Calculated properties

Calculations on YHg3 (space group P6_3/mmc) with Eliashberg theory (on r2SCAN's linear response, with PBEsol's spin-orbit correction) yield a γ (r2SCAN, with SOC correction if any) of 8.05 mJ/(mol K²), a superconducting transition temperature from anisotropic Eliashberg theory in r2SCAN, including any correction for spin-orbit coupling of 2.0 K, an electron-phonon coupling parameter λel-ph of 0.73, a superconducting critical temperature Tc (isotropic Migdal–Eliashberg, r2SCAN, with any spin–orbit coupling correction) of 2.0 K, a clean-limit λL (r2SCAN, SOC-corrected where applicable) of 53 nm and an intrinsic coherence length ξ0 (r²SCAN, SOC-corrected where applicable) of 255 nm.
With r2SCAN with the coupling to phonons, we obtain for La3ZrO (space group Pm-3m) a γ (r2SCAN, with SOC correction if any) of 20.21 mJ/(mol K²).
With r2SCAN with the coupling to phonons, we obtain for ScCuSi (space group Pnma) (spin-orbit: if heavy) a γ (r2SCAN, with SOC correction if any) of 2.55 mJ/(mol K²).
With Eliashberg theory (on r2SCAN's linear response, with PBEsol's spin-orbit correction), we obtain for Hf2ZnAl3 (space group R-3m) a γ (r2SCAN, with SOC correction if any) of 5.34 mJ/(mol K²), a superconducting transition temperature from anisotropic Eliashberg theory in r2SCAN, including any correction for spin-orbit coupling of 0.0 K, an electron-phonon coupling parameter λel-ph of 0.14, an isotropic Eliashberg Tc of 0.0 K, a λep⟨(ħω)²⟩ in r²SCAN, including any correction for spin–orbit coupling of 74 meV² and a logarithmic moment ω_log of the Eliashberg spectral function at the r2SCAN level, after any spin-orbit correction of 18.7 meV.
With Eliashberg theory (on r2SCAN's linear response, with PBEsol's spin-orbit correction), we obtain for Sc2SbO (space group Pmmn) a γ (r2SCAN, with SOC correction if any) of 5.19 mJ/(mol K²), a superconducting transition temperature from anisotropic Eliashberg theory in r2SCAN, including any correction for spin-orbit coupling of 0.3 K, an electron-phonon coupling parameter λel-ph of 0.38, a superconducting critical temperature Tc (isotropic Migdal–Eliashberg, r2SCAN, with any spin–orbit coupling correction) of 0.2 K, a clean-limit λL (r2SCAN, SOC-corrected where applicable) of 69 nm and an intrinsic coherence length ξ0 (r²SCAN, SOC-corrected where applicable) of 2124 nm.
With r2SCAN with the coupling to phonons, we obtain for Ti4Rh7Ge6 (space group Im-3m) a γ (r2SCAN, with SOC correction if any) of 16.77 mJ/(mol K²).
Calculations on YMo2Al4 (space group I4/mmm) with r2SCAN with the coupling to phonons yield a γ (r2SCAN, with SOC correction if any) of 8.80 mJ/(mol K²).
With r2SCAN with the coupling to phonons, we obtain for Ba2CdGa7 (space group P-4m2) a γ (r2SCAN, with SOC correction if any) of 8.44 mJ/(mol K²).
Calculations on Sc3Sb2Se (space group Immm) with Eliashberg theory (on r2SCAN's linear response, with PBEsol's spin-orbit correction) yield a γ (r2SCAN, with SOC correction if any) of 6.28 mJ/(mol K²), a superconducting transition temperature from anisotropic Eliashberg theory in r2SCAN, including any correction for spin-orbit coupling of 0.0 K, an electron-phonon coupling parameter λel-ph of 0.24, a superconducting critical temperature Tc (isotropic Migdal–Eliashberg, r2SCAN, with any spin–orbit coupling correction) of 0.0 K, a λep⟨(ħω)²⟩ in r²SCAN, including any correction for spin–orbit coupling of 100 meV² and a logarithmic moment ω_log of the Eliashberg spectral function at the r2SCAN level, after any spin-orbit correction of 18.2 meV.
Calculations on Ni3RhZn4 (space group Pmmm) with r2SCAN with the coupling to phonons yield a γ (r2SCAN, with SOC correction if any) of 4.86 mJ/(mol K²).
With r2SCAN with the coupling to phonons, we obtain for B2 NiGa (space group Pm-3m) (spin-orbit: if heavy) a γ (r2SCAN, with SOC correction if any) of 2.80 mJ/(mol K²).
With r2SCAN with the coupling to phonons, we obtain for Pd3Ge4 (space group R-3m) a γ (r2SCAN, with SOC correction if any) of 13.35 mJ/(mol K²).
With r2SCAN with the coupling to phonons, we obtain for Y2GeSe (space group R-3m) a γ (r2SCAN, with SOC correction if any) of 1.30 mJ/(mol K²).
With r2SCAN with the coupling to phonons, we obtain for Ti6C5 (space group C2/m) a γ (r2SCAN, with SOC correction if any) of 8.68 mJ/(mol K²).
Calculations on Ti2CuSi2 (space group C2/m) with r2SCAN with the coupling to phonons yield a γ (r2SCAN, with SOC correction if any) of 7.40 mJ/(mol K²).
Calculations on Cu5S4 (space group I-42m) with r2SCAN with the coupling to phonons yield a γ (r2SCAN, with SOC correction if any) of 17.35 mJ/(mol K²).
Calculations on Zr2PbC (space group P63/mmc) with Eliashberg theory (on r2SCAN's linear response, with PBEsol's spin-orbit correction) yield a γ (r2SCAN, with SOC correction if any) of 5.35 mJ/(mol K²), a superconducting transition temperature from anisotropic Eliashberg theory in r2SCAN, including any correction for spin-orbit coupling of 0.6 K, an electron-phonon coupling parameter λel-ph of 0.42, an isotropic Eliashberg Tc of 0.4 K, a defect-free London length λL of 50 nm and an intrinsic coherence length ξ0 (r²SCAN, SOC-corrected where applicable) of 1426 nm.
With r2SCAN with the coupling to phonons, we obtain for Sr2Mg16In (space group Cm) (spin-orbit: if heavy) a γ (r2SCAN, with SOC correction if any) of 22.84 mJ/(mol K²).
Calculations on CsHg3Bi (space group Cmcm) with Eliashberg theory (on r2SCAN's linear response, with PBEsol's spin-orbit correction) yield a γ (r2SCAN, with SOC correction if any) of 5.53 mJ/(mol K²), a superconducting transition temperature from anisotropic Eliashberg theory in r2SCAN, including any correction for spin-orbit coupling of 1.6 K, an electron-phonon coupling parameter λel-ph of 0.79, an isotropic Eliashberg Tc of 1.6 K, a clean-limit λL (r2SCAN, SOC-corrected where applicable) of 162 nm and an intrinsic coherence length ξ0 (r²SCAN, SOC-corrected where applicable) of 173 nm.
With r2SCAN with the coupling to phonons, we obtain for NiPdSi2 (space group Pmc2_1) a γ (r2SCAN, with SOC correction if any) of 3.06 mJ/(mol K²).
Calculations on TaRu2Be (space group Fm-3m) with Eliashberg theory (on r2SCAN's linear response, with PBEsol's spin-orbit correction) yield a γ (r2SCAN, with SOC correction if any) of 12.59 mJ/(mol K²), a superconducting transition temperature from anisotropic Eliashberg theory in r2SCAN, including any correction for spin-orbit coupling of 2.6 K, a r2SCAN electron-phonon coupling constant λ including any spin-orbit correction of 0.54, a superconducting critical temperature Tc (isotropic Migdal–Eliashberg, r2SCAN, with any spin–orbit coupling correction) of 2.0 K, a clean-limit λL (r2SCAN, SOC-corrected where applicable) of 48 nm and an intrinsic coherence length ξ0 (r²SCAN, SOC-corrected where applicable) of 175 nm.
With Eliashberg theory (on r2SCAN's linear response, with PBEsol's spin-orbit correction), we obtain for hexagonal PtSn a γ (r2SCAN, with SOC correction if any) of 2.26 mJ/(mol K²), a superconducting transition temperature from anisotropic Eliashberg theory in r2SCAN, including any correction for spin-orbit coupling of 0.2 K, an electron-phonon coupling parameter λel-ph of 0.38, an isotropic Eliashberg Tc of 0.0 K, a λep⟨(ħω)²⟩ in r²SCAN, including any correction for spin–orbit coupling of 57 meV² and a logarithmic moment ω_log of the Eliashberg spectral function at the r2SCAN level, after any spin-orbit correction of 10.1 meV. When it is measured, the superconducting temperature is 0.37 K (B8_1).
With r2SCAN with the coupling to phonons, we obtain for ScGeSi (space group Cmcm) a γ (r2SCAN, with SOC correction if any) of 3.47 mJ/(mol K²).
Calculations on Sc4HgS2 (space group Cmcm) with Eliashberg theory (on r2SCAN's linear response, with PBEsol's spin-orbit correction) yield a γ (r2SCAN, with SOC correction if any) of 15.42 mJ/(mol K²), a superconducting transition temperature from anisotropic Eliashberg theory in r2SCAN, including any correction for spin-orbit coupling of 0.4 K, an electron-phonon coupling parameter λel-ph of 0.41, an isotropic Eliashberg Tc of 0.3 K, a clean-limit λL (r2SCAN, SOC-corrected where applicable) of 89 nm and an intrinsic coherence length ξ0 (r²SCAN, SOC-corrected where applicable) of 820 nm.